First-principles data

Calculations on the (100) surface of V2MnPd8 (space group C2/m) (13.2 Å film) with DFT-PBEsol (remark: doubtful) yield a density of states within about 0.2 eV of the Fermi level of 0.965 states/eV per atom, a spin polarisation near the Fermi level of 13.96 % and a largest spin moment on one atom of 3.895 μB.

Calculations on MgFe₆Ge₄ (space group R3̄m, No. 166) with DFT-PBEsol yield an energy of formation of -0.2 eV per atom.

With hybrid DFT (HSE06), we obtain for the (010) surface of AgZnGaS3 (space group Cm) (5.7 Å film) a mean distance to the nearest neighbour of 2.288 Å, a distance between the film's outermost nuclei of 4.476 Å and a shortest distance between two atoms of 2.184 Å.

Calculations on an As-on-Ge substitution (AsGe) in ilmenite-type ZnGeO₃ (1 of 8 replaced) with DFT (LDA) yield a calculated widest gap near the Fermi level of 1.776 eV and a calculated gap between filled and empty levels of 0.000 eV.

With PET-MAD-S 1.6+D3(BJ) (machine-learned potential), we obtain for Cs3RbK2Sb2 (space group P3m1) an energy of formation of -0.6 eV per atom.

Calculations on an Al-on-Sn substitution (AlSn) (next to 4 Ag and 8 Cu) in Ag₃Cu₃Sn₂ (space group P4mm, No. 99) (1 of 8 replaced) with DFT (r2SCAN) yield a lattice constant a of 4.110 Å, a lattice constant c of 7.700 Å, a mean distance from the doped site to its 12 nearest neighbours of 2.726 Å and a change in volume per atom of -1.620 %.

With DFT (r2SCAN), we obtain for a Si-on-C substitution (SiC) in Y₂CS (space group R3̄m, No. 166) (1 of 7 replaced) a substitution energy of 0.8 eV.

With vdW-DF2, we obtain for the KBa₂BiO₅ (100) surface (space group Immm, No. 71) (film thickness 8.6 Å) (remark: doubtful: it includes the strain energy of another functional's geometry) a surface energy of 0.6 J/m².

With SevenNet-0 (machine-learned potential), we obtain for Ga₇FeN (space group I4mm, No. 107) an energy of formation of 0.1 eV per atom.

With hybrid DFT (HSE06), we obtain for a neutral Al-site vacancy (VAl) (site 1 of 3) in Sc₄Al₃N₇ (space group Cm, No. 8) (42 atoms per supercell) (remark: doubtful: the moment doesn't fit the electron count, so bands are partly filled on this k-mesh) a calculated widest gap near the Fermi level of 1.206 eV, a calculated gap between filled and empty levels of 0.000 eV, a net spin moment of the cell of 2 μB and a largest spin moment on one atom of 0.373 μB.

Calculations on tetragonal Cr₂B with MN12-SX yield a calculated band gap of 0.0 eV. In experiments on Cr2B (I4/mcm), the band gap is 0 eV (tetragonal, metallic, no gap).

With DFT-PBEsol, we obtain for neutral interstitial H (Hᵢ) in CaInVF₆ (space group P312, No. 149) (27-atom supercell, elemental reference states) a defect formation energy of 1.4 eV.

Calculations on PtSiS₃ (space group C2/m, No. 12) with r²SCAN+rVV10 yield a volume of 21 Å³ per atom.

With DFT-PBEsol, we obtain for Y₄TaN₅ (space group I4, No. 79) a calculated band gap of 0.0 eV.

With hybrid DFT (HSE06), we obtain for Hf₂PtSi₂ (space group P4/mbm, No. 127) (remark: doubtful: it includes the strain energy of another functional's geometry) an energy of formation of -1.1 eV per atom.

With TM, we obtain for the Y₂ZnIn (110) surface (space group Fm3̄m, No. 225) (film thickness 10.3 Å) a work function of 3.7 eV.

Calculations on the CsBC₂F₈ (010) surface (space group P2₁/m, No. 11) (film thickness 3.8 Å) with hybrid DFT (HSE06) yield an ionization potential of 8.3 eV.

With hybrid DFT (HSE06), we obtain for a Ni-on-Al substitution (Ni_Al) in V₆MoAl (space group Amm2, No. 38) (1 of 4 replaced) a density of states within about 0.4 eV of the Fermi level of 0.767 states/eV per atom.

With DFT-PBEsol, we obtain for a Sb-on-S substitution (SbS) (site 2 of 3) in HfSnS₃Te (space group P3m1, No. 156) (1 of 12 replaced) (remark: doubtful) a density of states within about 0.4 eV of the Fermi level of 0.298 states/eV per atom.

Calculations on Zr substituting for Sr in SrCuCrAs2 (space group I-4m2) (1 in 5) with r²SCAN+rVV10 yield a density of states within about 0.4 eV of the Fermi level of 0.358 states/eV per atom, a spin polarisation near the Fermi level of 82.04 %, a net spin moment of the cell of 17 μB and a largest spin moment on one atom of 3.495 μB.

Calculations on the La₂ZnVO₆ (112̄0) surface (space group R3̄, No. 148) (film thickness 8.4 Å) with PET-OMat-S (machine-learned potential) yield a surface energy of 0.8 J/m².

Calculations on an Al-on-Cu substitution (AlCu) in delafossite YCuO₂ (space group R3̄m, No. 166) (1 of 7 replaced) with hybrid DFT (HSE06) yield a calculated widest gap near the Fermi level of 2.155 eV and a calculated gap between filled and empty levels of 2.155 eV. Experimentally, undoped YCuO2 (phase not stated) has an optical gap of 3.5 eV.

With DFT (r2SCAN), we obtain for a Zr-on-Hf substitution (ZrHf) in B1 HfN (1 of 27 replaced) (remark: doubtful) a substitution energy of -0.2 eV.

With HSE06+D3, we obtain for AlSeCl (space group P3m1, No. 156) a calculated band gap of 4.6 eV.

With DFT (LDA), we obtain for a neutral C interstitial in Ti2PtCu (space group P4/mmm) (32-atom cell) a density of states within about 0.4 eV of the Fermi level of 1.034 states/eV per atom.

Calculations on a neutral Li vacancy in Li2ZnGeO4 (space group Pmn21) (32-atom cell, from the pure elements) with DFT (r2SCAN) yield a defect formation energy of 5.8 eV.

With BEEF-vdW, we obtain for the Cd₂Zn₃S₂Se₃ (112̄0) surface (space group R3m, No. 160) (film thickness 8.0 Å) an ionization potential of 6.1 eV.

With DFT (r2SCAN), we obtain for the FrRbO₄ (010) surface (space group C2/m, No. 12) (film thickness 6.4 Å) a mean distance to the nearest neighbour of 1.853 Å, a distance between the film's outermost nuclei of 4.310 Å and a shortest distance between two atoms of 1.305 Å.

With MACE-MPA-0 (machine-learned potential), we obtain for a neutral Ge vacancy (site 2 of 2) in HfTiGe2O8 (space group P2) (24-atom cell, from the pure elements) a defect formation energy of 9.9 eV.

Calculations on ordered Sc₁.₅In₀.₅N (space group P6₃/mmc, No. 194) with PET-OMAD-S (machine-learned potential) yield a shear modulus (Hill average) of 82.77 GPa, a Young's modulus (Hill average) of 202.1 GPa, an elastic constant C11 of 246.7 GPa, an elastic constant C12 of 75.43 GPa, an elastic constant C13 of 50.58 GPa and an elastic constant C33 of 242.0 GPa.

Calculations on Hf substituting for Ru in L12 NbRu3 (space group Pm-3m) (1 in 24) with hybrid DFT (HSE06) yield a density of states within about 0.4 eV of the Fermi level of 0.817 states/eV per atom.

Calculations on the TlPO₃ (001) surface (space group P2₁/c, No. 14) (film thickness 12.1 Å) with DFT-PBEsol yield an ionization potential of 6.7 eV.